Calculated properties

CaAl2HfO6 (space group Imm2); MACE-MPA-0 (machine-learned potential); volume 10 Å³/atom